Calculated properties

LAK on r2SCAN geometries run on amorphous InGaZnO4 with a low mass density of 4.75 g cm⁻³, O atom (bonded to 1 In, 2 Ga and 1 Zn at 1.87 to 2.33 Å), defect-free, quenched sample 1 (remark: such values missed their lab check; a learned potential made the glass) finished: electric quadrupole coupling constant C_Q of the O-17 nucleus = -2.98 MHz
LAK on r2SCAN geometries run on amorphous In-Ga-Zn oxide (In:Ga:Zn = 2:1:2), O atom (bonded to 2 In and 1 Zn; 3.91 Å from the defect) at interstitial H (charge +1; as a hydroxyl; nearest metals In at 2.5 Å, Zn at 2.7 Å, In at 2.8 Å, Ga at 2.9 Å and In at 3.1 Å) (remark: such values missed their lab check; a learned potential made the glass) finished: electric quadrupole coupling constant C_Q of the O-17 nucleus = 2.97 MHz